Relaxed structures from a DFT study of Ru(dmpd)2 adsorbed on Ru(0001) precovered with 7.5 NH per nm²

They can include metastable forms and reference structures, such as a clean host or a free molecule. Learned potentials proposed many of the starting structures, and made any amorphous part.

A slab (C14H34N12Ru101), relaxed in rev-vdW-DF2 with the first 50 atoms held:
161
Lattice="13.5531 0 0 -6.7765 11.7373 0 0 0 27.5" pbc="T T F"
Ru 0 1.565 6
Ru 2.711 1.565 6
Ru 5.421 1.565 6
Ru 8.132 1.565 6
Ru 10.842 1.565 6
Ru -1.355 3.912 6
Ru 1.355 3.912 6
Ru 4.066 3.912 6
Ru 6.777 3.912 6
Ru 9.487 3.912 6
Ru -2.711 6.26 6
Ru 0 6.26 6
Ru 2.711 6.26 6
Ru 5.421 6.26 6
Ru 8.132 6.26 6
Ru -4.066 8.607 6
Ru -1.355 8.607 6
Ru 1.355 8.607 6
Ru 4.066 8.607 6
Ru 6.776 8.607 6
Ru -5.421 10.955 6
Ru -2.711 10.955 6
Ru 0 10.955 6
Ru 2.711 10.955 6
Ru 5.421 10.955 6
Ru 1.355 0.782 8.138
Ru 4.066 0.782 8.138
Ru 6.777 0.782 8.138
Ru 9.487 0.782 8.138
Ru 12.198 0.782 8.138
Ru 0 3.13 8.138
Ru 2.711 3.13 8.138
Ru 5.421 3.13 8.138
Ru 8.132 3.13 8.138
Ru 10.843 3.13 8.138
Ru -1.355 5.477 8.138
Ru 1.355 5.477 8.138
Ru 4.066 5.477 8.138
Ru 6.777 5.477 8.138
Ru 9.487 5.477 8.138
Ru -2.711 7.825 8.138
Ru 0 7.825 8.138
Ru 2.711 7.825 8.138
Ru 5.421 7.825 8.138
Ru 8.132 7.825 8.138
Ru -4.066 10.172 8.138
Ru -1.355 10.172 8.138
Ru 1.355 10.172 8.138
Ru 4.066 10.172 8.138
Ru 6.777 10.172 8.138
Ru 0.028 1.56 10.22
Ru 8.127 1.567 10.235
Ru 8.143 6.238 10.242
Ru -2.716 6.259 10.228
Ru 4.082 8.598 10.219
Ru -5.43 10.976 10.229
Ru 0.002 10.969 10.233
Ru 2.727 10.964 10.246
Ru 2.699 1.538 10.265
Ru 5.412 1.546 10.27
Ru 10.845 1.563 10.27
Ru -1.337 3.913 10.282
Ru 1.358 3.905 10.257
Ru 4.067 3.911 10.258
Ru 6.779 3.918 10.259
Ru 9.481 3.929 10.279
Ru -0.007 6.261 10.266
Ru 2.713 6.264 10.26
Ru 5.438 6.282 10.28
Ru -4.064 8.595 10.321
Ru -1.361 8.598 10.275
Ru 1.36 8.593 10.29
Ru 6.776 8.612 10.253
Ru 5.438 10.95 10.325
Ru -2.708 10.961 10.252
Ru 6.772 0.819 12.316
Ru 4.087 0.863 12.327
Ru 5.454 3.115 12.335
Ru 8.158 3.088 12.311
Ru 10.765 3.144 12.334
Ru 1.266 10.236 12.327
Ru 9.52 0.779 12.378
Ru 2.805 3.135 12.383
Ru 4.095 5.387 12.375
Ru 6.699 5.412 12.391
Ru 5.39 7.848 12.45
Ru 1.356 0.816 12.454
Ru 12.121 0.78 12.476
Ru -0.009 3.181 12.45
Ru -1.326 5.445 12.462
Ru 9.516 5.435 12.461
Ru 2.702 7.8 12.457
Ru 8.09 7.785 12.452
Ru -2.714 7.874 12.496
Ru -1.352 10.131 12.527
Ru -3.979 10.175 12.452
Ru 4.036 10.247 12.479
Ru 6.831 10.154 12.464
Ru 0.109 7.916 12.579
Ru 1.345 5.485 12.658
N 8.068 6.13 13.636
N -0.042 1.611 13.666
N -2.673 6.255 13.683
N 4.012 8.633 13.674
N 6.771 8.588 13.701
N -5.331 10.985 13.671
N 10.767 0.046 13.779
N -0.096 4.634 13.808
N 2.862 4.602 13.754
N 1.432 7.107 13.826
N -2.733 9.404 13.795
N 0.099 9.561 13.787
H 5.388 2.274 14.58
H 6.675 1.025 14.678
H -0.041 1.613 14.693
H 8.053 6.153 14.663
H -2.681 6.253 14.71
H 4.019 8.619 14.702
H 6.752 8.578 14.73
H -5.341 10.967 14.698
H 10.763 0.048 14.805
H -0.136 4.599 14.834
H 2.887 4.603 14.78
H -2.734 9.43 14.821
H 0.096 9.567 14.814
H 1.469 7.153 14.852
H 10.159 2.412 15.421
C 7.374 1.071 15.525
C 5.188 2.834 15.508
H 5.474 5.841 15.48
H 4.119 3.032 15.644
H 7.921 0.13 15.657
C 8.087 2.247 15.906
C 7.473 3.54 16.047
C 6.088 3.853 15.96
C 9.54 2.155 16.301
H 3.136 0.819 16.439
C 5.603 5.213 16.382
H 8.118 4.318 16.472
H -2.671 11.07 16.537
H 9.804 1.133 16.608
H 4.623 5.138 16.877
C 3.634 0.127 17.135
H 9.797 2.846 17.119
H 6.301 5.708 17.074
Ru 6.292 2.03 17.177
H -3.921 11.41 17.774
H 3.624 2.752 17.885
H -0.794 10.922 17.95
C 4.646 0.862 17.979
H 1.552 11.002 17.969
C 5.864 0.207 18.327
C 4.473 2.239 18.351
H 9.212 0.568 18.816
C 7.064 0.814 18.84
C 1.527 11.689 18.83
C 7.157 2.193 19.203
H 8.177 2.565 19.344
H 4.651 2.55 19.381
H 1.561 11.077 19.747
H 6.43 2.685 19.844
